Relaxed structures from a DFT study of Sb on Ir's site at the 1/2⟨110⟩ edge dislocation in Ir (Fm-3m)

They can include metastable forms and reference structures, such as a clean host or a free molecule. Learned potentials proposed many of the starting structures, and made any amorphous part.

The defect in the dipole's cell (Ir743Sb), relaxed in PBEsol with the first 506 atoms held:
744
Lattice="42.242 0 0 0.0701 26.5451 2.3458 0 0 9.383" pbc="T T T"
Ir 19.674 1.133 0.743
Ir 2.668 1.22 0.73
Ir 16.853 1.278 0.72
Ir 5.489 1.352 0.706
Ir 8.315 1.439 0.677
Ir 11.181 1.449 0.669
Ir 14.026 1.4 0.69
Ir 28.224 7.383 0.734
Ir 30.926 7.353 0.733
Ir 33.63 7.372 0.733
Ir 36.332 7.435 0.734
Ir 25.526 7.457 0.736
Ir 39.026 7.532 0.736
Ir 22.84 7.565 0.741
Ir 41.702 7.654 0.747
Ir 39.303 0.955 0.769
Ir 42.103 1.085 0.75
Ir 20.177 7.7 0.76
Ir 2.107 7.796 0.775
Ir 17.555 7.863 0.803
Ir 4.707 7.96 0.83
Ir 7.276 8.044 0.896
Ir 9.841 8.022 0.949
Ir 12.414 8.031 0.931
Ir 14.977 8.009 0.867
Ir 6.8 3.602 1.431
Ir 9.733 3.622 1.377
Ir 12.665 3.618 1.392
Ir 37.836 3.08 1.538
Ir 21.181 3.238 1.515
Ir 40.616 3.198 1.523
Ir 1.162 3.329 1.503
Ir 18.383 3.382 1.49
Ir 3.962 3.468 1.474
Ir 15.565 3.534 1.456
Ir 26.924 9.634 1.507
Ir 29.598 9.582 1.502
Ir 32.273 9.576 1.502
Ir 34.949 9.616 1.505
Ir 24.257 9.728 1.515
Ir 37.622 9.698 1.511
Ir 40.283 9.813 1.522
Ir 0.686 9.95 1.541
Ir 21.604 9.854 1.529
Ir 40.096 16.521 1.542
Ir 18.97 10.005 1.554
Ir 3.313 10.1 1.57
Ir 5.931 10.223 1.606
Ir 13.737 10.248 1.623
Ir 16.351 10.158 1.589
Ir 8.541 10.271 1.633
Ir 11.137 10.272 1.638
Ir 0.492 16.664 1.564
Ir 19.172 16.71 1.567
Ir 3.149 16.787 1.577
Ir 16.514 16.827 1.579
Ir 5.818 16.881 1.584
Ir 8.494 16.936 1.588
Ir 11.169 16.945 1.59
Ir 13.844 16.908 1.586
Ir 8.284 5.759 2.011
Ir 11.192 5.761 1.983
Ir 14.15 5.728 2.069
Ir 17.116 5.632 2.23
Ir 5.264 5.703 2.182
Ir 30.916 5.138 2.314
Ir 25.435 5.249 2.306
Ir 28.178 5.171 2.312
Ir 33.652 5.159 2.313
Ir 36.393 5.227 2.308
Ir 39.138 5.327 2.3
Ir 22.684 5.359 2.296
Ir 41.892 5.447 2.288
Ir 19.923 5.49 2.277
Ir 2.424 5.579 2.26
Ir 36.253 11.873 2.282
Ir 22.99 12.017 2.301
Ir 38.904 11.98 2.296
Ir 41.544 12.115 2.315
Ir 20.355 12.164 2.323
Ir 1.937 12.261 2.339
Ir 41.312 18.822 2.337
Ir 40.864 25.39 2.347
Ir 1.424 25.523 2.329
Ir 4.221 25.648 2.309
Ir 18.241 25.573 2.321
Ir 7.017 25.749 2.291
Ir 15.44 25.696 2.301
Ir 9.823 25.798 2.282
Ir 12.638 25.779 2.285
Ir 17.726 12.317 2.352
Ir 4.569 12.395 2.368
Ir 15.094 12.433 2.383
Ir 7.204 12.476 2.398
Ir 9.835 12.503 2.415
Ir 12.462 12.49 2.409
Ir 1.739 18.95 2.353
Ir 17.926 18.993 2.353
Ir 4.428 19.056 2.357
Ir 7.128 19.131 2.358
Ir 15.235 19.091 2.356
Ir 9.832 19.166 2.358
Ir 12.534 19.152 2.358
Ir 6.901 1.404 3.036
Ir 12.611 1.437 3.022
Ir 9.741 1.451 3.015
Ir 40.702 1.019 3.105
Ir 1.263 1.153 3.086
Ir 18.266 1.205 3.077
Ir 4.078 1.289 3.065
Ir 15.44 1.345 3.052
Ir 26.874 7.415 3.08
Ir 29.575 7.362 3.079
Ir 32.278 7.357 3.079
Ir 34.981 7.399 3.079
Ir 24.181 7.507 3.083
Ir 37.68 7.48 3.08
Ir 21.505 7.63 3.094
Ir 40.367 7.59 3.086
Ir 0.788 7.722 3.104
Ir 18.86 7.777 3.123
Ir 3.413 7.877 3.145
Ir 40.161 14.284 3.102
Ir 0.554 14.429 3.126
Ir 19.109 14.479 3.132
Ir 3.196 14.561 3.144
Ir 16.465 14.604 3.149
Ir 0.226 21.094 3.146
Ir 2.979 21.211 3.135
Ir 5.723 21.307 3.128
Ir 13.938 21.339 3.125
Ir 16.682 21.254 3.132
Ir 8.463 21.368 3.123
Ir 11.2 21.38 3.123
Ir 16.264 7.949 3.179
Ir 5.994 8.019 3.209
Ir 13.695 8.034 3.247
Ir 5.849 14.661 3.157
Ir 8.505 14.715 3.168
Ir 11.159 14.723 3.171
Ir 13.813 14.687 3.163
Ir 8.557 8.041 3.273
Ir 11.129 8.018 3.297
Ir 8.262 3.624 3.741
Ir 11.193 3.619 3.722
Ir 19.783 3.308 3.849
Ir 2.56 3.398 3.836
Ir 5.374 3.54 3.803
Ir 16.979 3.456 3.82
Ir 14.134 3.597 3.773
Ir 28.261 9.602 3.85
Ir 30.936 9.573 3.847
Ir 33.611 9.59 3.849
Ir 36.449 3.028 3.89
Ir 39.225 3.137 3.877
Ir 22.576 3.172 3.871
Ir 42.009 3.262 3.859
Ir 25.59 9.676 3.856
Ir 36.286 9.652 3.853
Ir 22.928 9.787 3.867
Ir 38.954 9.752 3.861
Ir 20.285 9.927 3.886
Ir 41.608 9.879 3.876
Ir 2.001 10.024 3.9
Ir 17.659 10.085 3.916
Ir 4.623 10.17 3.934
Ir 41.413 16.594 3.9
Ir 1.818 16.728 3.917
Ir 4.482 16.838 3.927
Ir 17.845 16.773 3.92
Ir 7.156 16.914 3.933
Ir 9.832 16.946 3.935
Ir 12.507 16.933 3.934
Ir 15.18 16.873 3.929
Ir 40.962 23.214 3.93
Ir 1.507 23.342 3.911
Ir 18.154 23.39 3.906
Ir 4.286 23.459 3.897
Ir 7.058 23.548 3.886
Ir 15.374 23.501 3.892
Ir 9.83 23.593 3.882
Ir 12.601 23.575 3.884
Ir 15.043 10.213 3.953
Ir 7.238 10.257 3.968
Ir 9.84 10.274 3.984
Ir 12.435 10.265 3.979
Ir 9.744 5.763 4.33
Ir 6.777 5.737 4.43
Ir 12.648 5.752 4.35
Ir 15.676 5.691 4.517
Ir 24.061 5.301 4.647
Ir 37.765 5.274 4.65
Ir 21.305 5.423 4.634
Ir 40.514 5.385 4.641
Ir 1.031 5.513 4.623
Ir 3.833 5.646 4.58
Ir 18.526 5.561 4.604
Ir 37.58 11.921 4.634
Ir 5.619 25.703 4.646
Ir 14.04 25.745 4.637
Ir 8.418 25.781 4.63
Ir 11.232 25.798 4.628
Ir 29.547 5.148 4.66
Ir 32.284 5.142 4.66
Ir 26.807 5.205 4.655
Ir 35.022 5.188 4.657
Ir 40.225 12.045 4.651
Ir 21.671 12.089 4.657
Ir 0.62 12.187 4.672
Ir 19.04 12.241 4.683
Ir 3.253 12.332 4.699
Ir 5.886 12.443 4.729
Ir 16.41 12.382 4.713
Ir 13.778 12.468 4.744
Ir 0.401 18.888 4.692
Ir 3.081 19.006 4.701
Ir 16.582 19.046 4.701
Ir 5.777 19.098 4.703
Ir 13.885 19.127 4.703
Ir 8.48 19.154 4.704
Ir 11.183 19.165 4.704
Ir 39.46 25.323 4.703
Ir 19.644 25.504 4.677
Ir 42.266 25.457 4.684
Ir 2.823 25.587 4.665
Ir 16.84 25.638 4.656
Ir 8.52 12.495 4.755
Ir 11.148 12.501 4.761
Ir 19.675 1.132 5.434
Ir 42.103 1.085 5.442
Ir 2.668 1.22 5.422
Ir 16.853 1.279 5.411
Ir 5.489 1.353 5.398
Ir 8.315 1.439 5.369
Ir 11.181 1.449 5.36
Ir 14.027 1.4 5.381
Ir 28.224 7.383 5.425
Ir 30.926 7.353 5.424
Ir 33.63 7.372 5.425
Ir 36.332 7.435 5.425
Ir 25.526 7.457 5.427
Ir 39.026 7.532 5.428
Ir 22.84 7.565 5.433
Ir 41.702 7.653 5.439
Ir 38.845 14.211 5.434
Ir 39.303 0.955 5.46
Ir 20.177 7.7 5.451
Ir 2.107 7.796 5.467
Ir 17.555 7.863 5.494
Ir 4.706 7.96 5.521
Ir 20.427 14.406 5.467
Ir 41.478 14.357 5.46
Ir 1.874 14.498 5.481
Ir 17.789 14.546 5.487
Ir 4.521 14.617 5.497
Ir 7.177 14.694 5.509
Ir 9.832 14.725 5.517
Ir 12.485 14.711 5.514
Ir 15.139 14.652 5.502
Ir 41.089 21.03 5.501
Ir 1.604 21.155 5.486
Ir 18.057 21.2 5.483
Ir 4.352 21.263 5.477
Ir 7.094 21.343 5.471
Ir 15.309 21.3 5.474
Ir 9.832 21.38 5.468
Ir 12.568 21.366 5.469
Ir 7.276 8.044 5.588
Ir 9.841 8.022 5.641
Ir 12.414 8.031 5.622
Ir 14.977 8.009 5.559
Ir 15.564 3.534 6.148
Ir 6.8 3.602 6.122
Ir 9.733 3.622 6.068
Ir 12.665 3.618 6.084
Ir 37.836 3.08 6.229
Ir 21.181 3.238 6.207
Ir 40.616 3.198 6.214
Ir 1.162 3.329 6.194
Ir 18.384 3.381 6.181
Ir 3.962 3.468 6.166
Ir 26.924 9.634 6.198
Ir 29.598 9.582 6.194
Ir 32.273 9.576 6.193
Ir 34.949 9.616 6.197
Ir 24.257 9.728 6.206
Ir 37.622 9.698 6.203
Ir 40.283 9.813 6.213
Ir 0.686 9.95 6.232
Ir 21.604 9.854 6.221
Ir 18.97 10.005 6.245
Ir 40.096 16.521 6.234
Ir 2.897 23.403 6.249
Ir 16.763 23.449 6.244
Ir 5.673 23.508 6.236
Ir 13.988 23.544 6.232
Ir 8.444 23.577 6.229
Ir 11.215 23.592 6.228
Ir 3.313 10.1 6.262
Ir 5.931 10.223 6.298
Ir 13.737 10.248 6.314
Ir 16.351 10.158 6.28
Ir 8.541 10.271 6.324
Ir 11.137 10.272 6.33
Ir 0.492 16.664 6.256
Ir 19.172 16.71 6.259
Ir 3.149 16.787 6.269
Ir 16.514 16.827 6.271
Ir 5.818 16.881 6.276
Ir 8.494 16.936 6.28
Ir 11.169 16.945 6.281
Ir 13.844 16.908 6.277
Ir 0.115 23.28 6.266
Ir 8.284 5.759 6.702
Ir 11.192 5.761 6.675
Ir 14.15 5.728 6.76
Ir 17.116 5.632 6.922
Ir 5.264 5.703 6.873
Ir 30.916 5.138 7.006
Ir 25.435 5.249 6.998
Ir 28.178 5.17 7.004
Ir 33.652 5.159 7.005
Ir 36.393 5.227 7
Ir 39.138 5.327 6.992
Ir 22.684 5.359 6.987
Ir 41.892 5.447 6.98
Ir 19.923 5.49 6.968
Ir 2.424 5.579 6.952
Ir 36.253 11.873 6.973
Ir 22.99 12.017 6.993
Ir 38.904 11.98 6.988
Ir 41.544 12.115 7.006
Ir 20.355 12.164 7.015
Ir 1.936 12.261 7.031
Ir 17.726 12.317 7.043
Ir 41.312 18.822 7.029
Ir 1.739 18.95 7.044
Ir 17.926 18.993 7.044
Ir 4.428 19.056 7.048
Ir 7.128 19.131 7.049
Ir 15.235 19.091 7.048
Ir 9.832 19.166 7.05
Ir 12.534 19.152 7.049
Ir 40.864 25.39 7.039
Ir 1.424 25.523 7.02
Ir 4.221 25.648 7.001
Ir 18.241 25.573 7.013
Ir 7.017 25.749 6.983
Ir 15.441 25.696 6.992
Ir 9.823 25.798 6.973
Ir 12.638 25.779 6.977
Ir 4.569 12.395 7.059
Ir 15.094 12.433 7.075
Ir 7.204 12.476 7.089
Ir 9.835 12.503 7.106
Ir 12.462 12.49 7.101
Ir 15.44 1.345 7.743
Ir 6.901 1.405 7.728
Ir 12.611 1.437 7.714
Ir 9.741 1.451 7.706
Ir 40.702 1.019 7.797
Ir 1.264 1.153 7.778
Ir 18.266 1.205 7.769
Ir 4.078 1.289 7.756
Ir 26.874 7.415 7.772
Ir 29.575 7.362 7.77
Ir 32.278 7.357 7.77
Ir 34.981 7.399 7.771
Ir 24.181 7.507 7.775
Ir 37.68 7.48 7.772
Ir 21.505 7.63 7.786
Ir 40.367 7.59 7.777
Ir 0.788 7.722 7.796
Ir 18.86 7.777 7.815
Ir 3.413 7.877 7.837
Ir 40.161 14.284 7.794
Ir 0.554 14.429 7.817
Ir 19.109 14.479 7.824
Ir 3.196 14.561 7.835
Ir 16.465 14.604 7.841
Ir 5.849 14.661 7.849
Ir 0.226 21.094 7.838
Ir 2.979 21.211 7.827
Ir 5.723 21.307 7.819
Ir 13.938 21.339 7.817
Ir 16.682 21.254 7.824
Ir 8.463 21.368 7.815
Ir 11.2 21.38 7.814
Ir 16.264 7.949 7.87
Ir 5.994 8.019 7.9
Ir 13.695 8.034 7.938
Ir 8.505 14.715 7.86
Ir 11.159 14.723 7.863
Ir 13.813 14.687 7.855
Ir 8.558 8.041 7.964
Ir 11.129 8.018 7.988
Ir 8.262 3.625 8.433
Ir 11.194 3.619 8.413
Ir 19.783 3.308 8.541
Ir 2.56 3.398 8.527
Ir 5.374 3.54 8.494
Ir 16.979 3.456 8.511
Ir 14.134 3.597 8.465
Ir 28.261 9.602 8.542
Ir 30.935 9.573 8.539
Ir 33.611 9.59 8.54
Ir 25.59 9.676 8.547
Ir 36.286 9.652 8.545
Ir 36.449 3.028 8.582
Ir 39.225 3.137 8.568
Ir 22.576 3.172 8.562
Ir 42.009 3.262 8.551
Ir 22.928 9.787 8.558
Ir 38.954 9.752 8.553
Ir 20.285 9.927 8.577
Ir 41.608 9.879 8.567
Ir 2.001 10.024 8.591
Ir 17.659 10.085 8.608
Ir 4.623 10.17 8.625
Ir 15.043 10.213 8.644
Ir 41.413 16.594 8.592
Ir 1.818 16.728 8.609
Ir 4.482 16.838 8.619
Ir 17.845 16.773 8.612
Ir 7.156 16.914 8.624
Ir 9.832 16.946 8.627
Ir 12.507 16.933 8.625
Ir 15.18 16.873 8.62
Ir 40.962 23.214 8.622
Ir 1.507 23.342 8.603
Ir 18.154 23.39 8.598
Ir 4.286 23.459 8.588
Ir 7.058 23.548 8.577
Ir 15.374 23.501 8.583
Ir 9.83 23.593 8.574
Ir 12.601 23.575 8.575
Ir 7.238 10.257 8.659
Ir 9.84 10.274 8.675
Ir 12.435 10.265 8.671
Ir 9.744 5.764 9.022
Ir 12.648 5.752 9.041
Ir 6.776 5.737 9.122
Ir 15.676 5.691 9.209
Ir 26.807 5.205 9.347
Ir 35.022 5.188 9.348
Ir 24.061 5.301 9.339
Ir 37.765 5.274 9.342
Ir 21.305 5.423 9.326
Ir 40.515 5.385 9.332
Ir 1.031 5.513 9.315
Ir 3.833 5.646 9.271
Ir 18.526 5.561 9.295
Ir 37.58 11.921 9.326
Ir 40.225 12.045 9.342
Ir 21.671 12.089 9.349
Ir 16.84 25.638 9.348
Ir 5.619 25.703 9.337
Ir 14.04 25.745 9.329
Ir 8.418 25.781 9.322
Ir 11.232 25.798 9.319
Ir 29.547 5.148 9.351
Ir 32.284 5.142 9.352
Ir 0.62 12.187 9.363
Ir 19.04 12.241 9.374
Ir 3.253 12.332 9.39
Ir 5.886 12.443 9.421
Ir 16.41 12.382 9.404
Ir 8.52 12.495 9.446
Ir 13.777 12.468 9.436
Ir 0.401 18.888 9.384
Ir 3.081 19.006 9.393
Ir 16.582 19.046 9.392
Ir 5.777 19.098 9.395
Ir 13.885 19.127 9.395
Ir 8.48 19.154 9.395
Ir 11.183 19.165 9.395
Ir 39.46 25.323 9.395
Ir 19.644 25.504 9.369
Ir 42.266 25.457 9.375
Ir 2.823 25.587 9.356
Ir 11.148 12.501 9.452
Ir 38.845 14.211 10.126
Ir 20.427 14.406 10.159
Ir 41.478 14.357 10.152
Ir 1.874 14.498 10.172
Ir 17.789 14.546 10.179
Ir 4.521 14.617 10.188
Ir 7.177 14.694 10.201
Ir 9.832 14.725 10.209
Ir 12.485 14.711 10.206
Ir 15.139 14.652 10.194
Ir 41.089 21.03 10.192
Ir 1.604 21.155 10.178
Ir 18.057 21.2 10.175
Ir 4.352 21.263 10.168
Ir 7.094 21.343 10.162
Ir 15.309 21.3 10.166
Ir 9.832 21.38 10.16
Ir 12.568 21.366 10.161
Ir 2.897 23.403 10.941
Ir 16.763 23.449 10.936
Ir 5.673 23.508 10.928
Ir 13.988 23.544 10.924
Ir 8.444 23.577 10.92
Ir 11.215 23.592 10.92
Ir 0.115 23.28 10.957
Ir 28.116 0.694 0.757
Ir 30.909 0.656 0.762
Ir 33.725 0.756 0.772
Ir 25.296 0.853 0.756
Ir 36.527 0.861 0.775
Ir 22.48 1.002 0.754
Ir 29.527 2.902 1.533
Ir 32.284 2.914 1.535
Ir 26.767 2.979 1.527
Ir 35.064 2.995 1.54
Ir 23.977 3.108 1.524
Ir 29.631 16.179 1.495
Ir 32.223 16.194 1.49
Ir 27.037 16.263 1.507
Ir 34.83 16.28 1.512
Ir 24.431 16.419 1.537
Ir 37.454 16.393 1.53
Ir 21.81 16.568 1.555
Ir 28.28 11.8 2.282
Ir 30.941 11.77 2.278
Ir 33.596 11.81 2.285
Ir 25.633 11.903 2.295
Ir 30.901 18.35 2.251
Ir 28.387 18.375 2.263
Ir 33.444 18.439 2.259
Ir 25.844 18.569 2.295
Ir 36.029 18.553 2.3
Ir 23.235 18.722 2.332
Ir 38.648 18.684 2.326
Ir 20.595 18.865 2.347
Ir 29.585 24.893 2.34
Ir 23.835 25.308 2.342
Ir 21.034 25.445 2.335
Ir 26.658 25.143 2.351
Ir 32.485 25.069 2.37
Ir 35.306 25.182 2.364
Ir 38.092 25.281 2.358
Ir 29.62 13.981 3.049
Ir 29.513 0.651 3.107
Ir 32.309 0.696 3.113
Ir 26.714 0.768 3.102
Ir 35.131 0.813 3.122
Ir 23.884 0.933 3.103
Ir 37.923 0.912 3.118
Ir 21.074 1.07 3.095
Ir 32.251 13.993 3.058
Ir 26.995 14.061 3.074
Ir 34.889 14.053 3.072
Ir 24.363 14.184 3.094
Ir 37.522 14.161 3.086
Ir 21.739 14.33 3.112
Ir 22.133 21.007 3.141
Ir 19.408 21.139 3.139
Ir 34.245 20.761 3.212
Ir 37.016 20.848 3.164
Ir 24.866 20.871 3.164
Ir 39.75 20.962 3.153
Ir 27.647 20.68 3.258
Ir 31.439 20.67 3.33
Ir 30.913 16.176 3.849
Ir 33.523 16.23 3.848
Ir 28.15 2.936 3.874
Ir 30.904 2.901 3.878
Ir 33.671 2.95 3.883
Ir 25.375 3.042 3.872
Ir 28.353 16.225 3.863
Ir 25.737 16.336 3.869
Ir 36.139 16.334 3.868
Ir 23.121 16.491 3.893
Ir 38.766 16.46 3.885
Ir 20.494 16.641 3.909
Ir 26.474 22.957 3.929
Ir 35.465 22.995 3.944
Ir 23.685 23.13 3.923
Ir 38.216 23.098 3.934
Ir 20.918 23.266 3.914
Ir 32.682 22.879 3.959
Ir 29.532 22.688 4.105
Ir 29.635 18.97 4.528
Ir 26.953 11.84 4.634
Ir 29.609 11.793 4.622
Ir 32.27 11.78 4.627
Ir 34.928 11.832 4.63
Ir 24.306 11.949 4.643
Ir 32.128 18.389 4.596
Ir 27.134 18.456 4.628
Ir 34.709 18.502 4.623
Ir 24.556 18.647 4.659
Ir 37.324 18.621 4.662
Ir 21.925 18.795 4.687
Ir 39.97 18.75 4.682
Ir 19.263 18.931 4.697
Ir 28.148 25.004 4.67
Ir 30.995 24.957 4.681
Ir 33.904 25.131 4.715
Ir 25.244 25.231 4.694
Ir 36.698 25.23 4.707
Ir 22.434 25.378 4.685
Ir 28.112 0.7 5.446
Ir 25.296 0.854 5.449
Ir 22.482 1.001 5.445
Ir 28.303 14.015 5.405
Ir 30.94 13.978 5.398
Ir 33.572 14.013 5.408
Ir 25.677 14.114 5.426
Ir 36.205 14.105 5.425
Ir 23.052 14.257 5.449
Ir 30.912 0.66 5.452
Ir 33.724 0.756 5.465
Ir 36.525 0.86 5.466
Ir 26.207 20.779 5.507
Ir 35.651 20.8 5.529
Ir 23.487 20.937 5.496
Ir 38.375 20.906 5.502
Ir 20.778 21.076 5.486
Ir 32.897 20.7 5.58
Ir 29.527 2.903 6.227
Ir 32.282 2.915 6.226
Ir 26.768 2.98 6.219
Ir 35.063 2.995 6.231
Ir 23.977 3.11 6.216
Ir 29.632 16.188 6.189
Ir 32.22 16.203 6.186
Ir 27.041 16.276 6.203
Ir 34.829 16.281 6.204
Ir 24.432 16.419 6.23
Ir 37.453 16.393 6.222
Ir 21.811 16.569 6.247
Ir 29.546 20.877 6.181
Ir 27.815 22.842 6.261
Ir 31.312 22.786 6.295
Ir 34.076 22.946 6.296
Ir 36.842 23.047 6.287
Ir 25.071 23.057 6.276
Ir 22.3 23.202 6.265
Ir 39.604 23.155 6.277
Ir 19.528 23.33 6.256
Ir 28.401 18.415 6.92
Ir 30.897 18.381 6.918
Ir 28.28 11.8 6.973
Ir 30.94 11.77 6.97
Ir 33.595 11.81 6.975
Ir 25.633 11.903 6.985
Ir 33.447 18.436 6.956
Ir 25.847 18.57 6.995
Ir 36.03 18.553 6.993
Ir 23.237 18.722 7.024
Ir 38.648 18.684 7.018
Ir 20.596 18.866 7.038
Ir 29.579 24.949 7.017
Ir 26.669 25.134 7.035
Ir 23.836 25.307 7.033
Ir 38.091 25.281 7.048
Ir 21.035 25.444 7.025
Ir 32.473 25.058 7.053
Ir 35.302 25.181 7.055
Ir 29.62 13.983 7.741
Ir 32.251 13.993 7.75
Ir 29.512 0.646 7.796
Ir 32.306 0.692 7.802
Ir 26.718 0.763 7.791
Ir 35.132 0.812 7.812
Ir 23.884 0.932 7.793
Ir 37.922 0.912 7.809
Ir 21.074 1.07 7.786
Ir 26.995 14.064 7.765
Ir 34.889 14.054 7.764
Ir 24.364 14.185 7.786
Ir 37.522 14.16 7.777
Ir 21.738 14.329 7.803
Ir 22.133 21.007 7.83
Ir 39.75 20.962 7.843
Ir 19.405 21.138 7.829
Ir 27.607 20.678 7.911
Ir 34.239 20.761 7.896
Ir 37.013 20.849 7.852
Ir 24.869 20.873 7.851
Ir 31.429 20.68 8.008
Ir 30.914 16.18 8.538
Ir 33.525 16.231 8.538
Ir 29.471 22.644 8.491
Ir 28.151 2.932 8.568
Ir 30.903 2.897 8.572
Ir 33.668 2.946 8.573
Ir 25.377 3.039 8.563
Ir 28.352 16.234 8.55
Ir 25.737 16.338 8.558
Ir 36.141 16.334 8.56
Ir 23.12 16.491 8.584
Ir 38.766 16.459 8.576
Ir 20.493 16.641 8.6
Ir 32.717 22.879 8.649
Ir 26.452 22.962 8.627
Ir 35.471 22.993 8.636
Ir 23.678 23.13 8.614
Ir 38.218 23.097 8.625
Ir 20.916 23.266 8.605
Ir 29.642 18.896 9.23
Ir 26.952 11.84 9.323
Ir 29.609 11.792 9.313
Ir 32.271 11.778 9.317
Ir 34.929 11.833 9.322
Ir 24.305 11.949 9.335
Ir 32.136 18.382 9.299
Ir 27.132 18.455 9.334
Ir 34.713 18.506 9.315
Ir 24.551 18.65 9.351
Ir 37.327 18.62 9.352
Ir 21.922 18.794 9.378
Ir 39.97 18.751 9.373
Ir 19.262 18.931 9.388
Ir 30.983 24.944 9.369
Ir 28.16 24.996 9.362
Ir 33.899 25.128 9.403
Ir 25.244 25.23 9.382
Ir 36.701 25.23 9.398
Ir 22.431 25.378 9.376
Ir 28.303 14.009 10.096
Ir 30.94 13.973 10.089
Ir 33.573 14.012 10.099
Ir 25.676 14.112 10.117
Ir 36.205 14.105 10.117
Ir 23.052 14.257 10.141
Ir 26.194 20.78 10.193
Ir 35.663 20.798 10.219
Ir 23.477 20.936 10.186
Ir 38.379 20.906 10.194
Ir 20.775 21.076 10.176
Ir 32.924 20.702 10.253
Sb 29.563 20.935 10.769
Ir 27.793 22.882 10.946
Ir 19.528 23.33 10.947
Ir 31.353 22.825 10.973
Ir 34.1 22.942 10.994
Ir 36.847 23.047 10.978
Ir 25.052 23.051 10.969
Ir 22.296 23.202 10.956
Ir 39.605 23.155 10.968
